DFT results

melt-quenched amorphous SiBN:H (10 at.% Si, 52 at.% B, 21 at.% N and 17 at.% H, 1.729 g/cc) by r²SCAN+rVV10 (remark: a learned potential made the glass) -> average Z*(B) 0.62 e, average Z*(H) -0.25 e, average Z*(N) -2.23 e, average Z*(Si) 1.73 e
melt-quenched amorphous Ta–Y–Zr–O (17.3 at.% Ta, 9.3 at.% Y, 5.4 at.% Zr and 68 at.% O) by r²SCAN+rVV10 (remark: a learned potential made the glass) -> average Z*(O) -2.46 e, average Z*(Ta) 5.86 e, average Z*(Y) 4.08 e, average Z*(Zr) 5.20 e
melt-quenched amorphous Hf–La–O–N (27.9 at.% Hf, 7.4 at.% La, 60.1 at.% O and 4.5 at.% N) by r²SCAN+rVV10 (remark: a learned potential made the glass) -> average Z*(Hf) 4.89 e, average Z*(La) 4.27 e, average Z*(N) -3.10 e, average Z*(O) -2.56 e
melt-quenched amorphous Hf–Mg–Sr–O–N (29.1 at.% Hf, 4.4 at.% Mg, 2.9 at.% Sr, 59.8 at.% O and 3.8 at.% N) by r²SCAN+rVV10 (remark: a learned potential made the glass) -> average Z*(Hf) 4.84 e, average Z*(Mg) 2.19 e, average Z*(N) -3.04 e, average Z*(O) -2.46 e, average Z*(Sr) 2.65 e
melt-quenched amorphous Sn–Ga–In–O (27.3 at.% Sn, 4.5 at.% Ga, 2.8 at.% In and 65.5 at.% O) by r²SCAN+rVV10 (remark: a learned potential made the glass) -> average Z*(Ga) 3.14 e, average Z*(In) 3.43 e, average Z*(O) -2.09 e, average Z*(Sn) 4.15 e
melt-quenched amorphous Si–Ca–O–N (29.3 at.% Si, 13.8 at.% Ca, 26.2 at.% O and 30.8 at.% N) by r²SCAN+rVV10 (remark: a learned potential made the glass) -> average Z*(Ca) 2.40 e, average Z*(N) -2.33 e, average Z*(O) -1.97 e, average Z*(Si) 3.08 e
melt-quenched amorphous Si–B–Sr–O (19.3 at.% Si, 13.3 at.% B, 4.4 at.% Sr and 63 at.% O) by r²SCAN+rVV10 (remark: a learned potential made the glass) -> average Z*(B) 2.18 e, average Z*(O) -1.61 e, average Z*(Si) 3.21 e, average Z*(Sr) 2.41 e
melt-quenched amorphous SiN:H (42 at.% Si, 32 at.% N and 26 at.% H, 2.024 g/cc) by r²SCAN+rVV10 (remark: a learned potential made the glass) -> average Z*(H) -0.33 e, average Z*(N) -2.54 e, average Z*(Si) 2.16 e
melt-quenched amorphous Ta–Zr–O (20.6 at.% Ta, 9.3 at.% Zr and 70.1 at.% O) by r²SCAN+rVV10 (remark: a learned potential made the glass) -> average Z*(O) -2.51 e, average Z*(Ta) 6.08 e, average Z*(Zr) 5.39 e
melt-quenched amorphous Si–Mg–B–O–N (22.2 at.% Si, 16.4 at.% Mg, 3.4 at.% B, 42.4 at.% O and 15.7 at.% N) by r²SCAN+rVV10 (remark: a learned potential made the glass) -> average Z*(B) 1.97 e, average Z*(Mg) 2.07 e, average Z*(N) -2.10 e, average Z*(O) -1.80 e, average Z*(Si) 3.10 e
melt-quenched amorphous AsTeSe (atomic ratio As:Te:Se = 25:49:26) by r²SCAN+rVV10 (remark: a learned potential made the glass) -> average Z*(As) 1.56 e, average Z*(Se) -1.40 e, average Z*(Te) -0.07 e
amorphous Si81Al12B7 oxide by r²SCAN+rVV10 (remark: a learned potential made the glass; the cells have voids) -> average Z*(Al) 2.59 e, average Z*(B) 2.17 e, average Z*(O) -1.60 e, average Z*(Si) 3.18 e
melt-quenched amorphous BN:H (51 at.% B, 41 at.% N and 8 at.% H, 2.849 g/cc) by r²SCAN+rVV10 (remark: a learned potential made the glass) -> average Z*(B) 1.73 e, average Z*(H) -0.02 e, average Z*(N) -2.13 e
melt-quenched amorphous In–Zn–O (37.7 at.% In, 2.8 at.% Zn and 59.4 at.% O) by r²SCAN+rVV10 (remark: a learned potential made the glass) -> average Z*(In) 3.25 e, average Z*(O) -2.16 e, average Z*(Zn) 2.14 e
amorphous As29Sb20Te51 by r²SCAN+rVV10 (remark: a learned potential made the glass) -> average Z*(As) 0.41 e, average Z*(Sb) 3.12 e, average Z*(Te) -1.42 e
melt-quenched amorphous Si–B–O–N (28.4 at.% Si, 6.7 at.% B, 61 at.% O and 3.9 at.% N) by r²SCAN+rVV10 (remark: a learned potential made the glass) -> average Z*(B) 2.15 e, average Z*(N) -1.82 e, average Z*(O) -1.60 e, average Z*(Si) 3.15 e
melt-quenched amorphous Zn–Hf–Ga–O (32.7 at.% Zn, 8.9 at.% Hf, 3.1 at.% Ga and 55.3 at.% O) by r²SCAN+rVV10 (remark: a learned potential made the glass) -> average Z*(Ga) 2.78 e, average Z*(Hf) 4.78 e, average Z*(O) -2.17 e, average Z*(Zn) 2.09 e
melt-quenched amorphous SbTeSe (atomic ratio Sb:Te:Se = 35:27:38) by r²SCAN+rVV10 (remark: a learned potential made the glass) -> average Z*(Sb) 3.52 e, average Z*(Se) -2.35 e, average Z*(Te) -1.25 e
amorphous La50Pb50 oxide by r²SCAN+rVV10 (remark: a learned potential made the glass; the cells have voids) -> average Z*(La) 4.16 e, average Z*(O) -2.67 e, average Z*(Pb) 2.54 e
melt-quenched amorphous Si–La–Al–O–N (21.1 at.% Si, 13.6 at.% La, 3 at.% Al, 53 at.% O and 9.4 at.% N) by r²SCAN+rVV10 (remark: a learned potential made the glass) -> average Z*(Al) 2.79 e, average Z*(La) 4.02 e, average Z*(N) -2.34 e, average Z*(O) -2.03 e, average Z*(Si) 3.18 e
melt-quenched amorphous In–Hf–O (34.8 at.% In, 4.3 at.% Hf and 60.9 at.% O) by r²SCAN+rVV10 (remark: a learned potential made the glass) -> average Z*(Hf) 4.86 e, average Z*(In) 3.25 e, average Z*(O) -2.21 e
melt-quenched amorphous Al–Zn–O (27.6 at.% Al, 15.5 at.% Zn and 56.9 at.% O) by r²SCAN+rVV10 (remark: a learned potential made the glass) -> average Z*(Al) 2.70 e, average Z*(O) -1.86 e, average Z*(Zn) 2.05 e
melt-quenched amorphous Hf–Si–Al–O–N (19.6 at.% Hf, 9.4 at.% Si, 5.9 at.% Al, 61.1 at.% O and 3.9 at.% N) by r²SCAN+rVV10 (remark: a learned potential made the glass) -> average Z*(Al) 2.97 e, average Z*(Hf) 4.75 e, average Z*(N) -2.58 e, average Z*(O) -2.19 e, average Z*(Si) 3.44 e
amorphous B60C17N15H8 at 2.468 g/cm³ by r²SCAN+rVV10 (remark: a learned potential made the glass) -> average Z*(B) 1.11 e, average Z*(C) -1.77 e, average Z*(H) -0.07 e, average Z*(N) -2.37 e
melt-quenched amorphous Si–Ca–O–N (33.4 at.% Si, 4.1 at.% Ca, 45.6 at.% O and 16.9 at.% N) by r²SCAN+rVV10 (remark: a learned potential made the glass) -> average Z*(Ca) 2.34 e, average Z*(N) -2.07 e, average Z*(O) -1.76 e, average Z*(Si) 3.16 e
melt-quenched amorphous GeTeSe (atomic ratio Ge:Te:Se = 35:44:21) by r²SCAN+rVV10 (remark: a learned potential made the glass) -> average Z*(Ge) 2.19 e, average Z*(Se) -1.77 e, average Z*(Te) -0.90 e
melt-quenched amorphous Hf–Si–O–N (28.8 at.% Hf, 9.6 at.% Si, 30.8 at.% O and 30.8 at.% N) by r²SCAN+rVV10 (remark: a learned potential made the glass) -> average Z*(Hf) 4.81 e, average Z*(N) -3.04 e, average Z*(O) -2.54 e, average Z*(Si) 3.45 e
melt-quenched amorphous GeAsTeSe (atomic ratio Ge:As:Te:Se = 18:39:28:15) by r²SCAN+rVV10 (remark: a learned potential made the glass) -> average Z*(As) 0.40 e, average Z*(Ge) 2.00 e, average Z*(Se) -1.65 e, average Z*(Te) -0.96 e
melt-quenched amorphous Zr–Ta–Nb–Ge–O (10.7 at.% Zr, 8.5 at.% Ta, 8.2 at.% Nb, 3.1 at.% Ge and 69.5 at.% O) by r²SCAN+rVV10 (remark: a learned potential made the glass) -> average Z*(Ge) 4.00 e, average Z*(Nb) 5.84 e, average Z*(O) -2.44 e, average Z*(Ta) 5.98 e, average Z*(Zr) 5.47 e
melt-quenched amorphous GeSbTeSe (atomic ratio Ge:Sb:Te:Se = 30:15:18:37) by r²SCAN+rVV10 (remark: a learned potential made the glass) -> average Z*(Ge) 2.18 e, average Z*(Sb) 2.75 e, average Z*(Se) -2.01 e, average Z*(Te) -1.73 e
melt-quenched amorphous Ta–Nb–O (26.3 at.% Ta, 2.3 at.% Nb and 71.4 at.% O) by r²SCAN+rVV10 (remark: a learned potential made the glass) -> average Z*(Nb) 5.97 e, average Z*(O) -2.49 e, average Z*(Ta) 6.22 e
amorphous Si72La28 oxynitride with 69% N by r²SCAN+rVV10 (remark: a learned potential made the glass) -> average Z*(La) 4.07 e, average Z*(N) -2.58 e, average Z*(O) -2.22 e, average Z*(Si) 3.17 e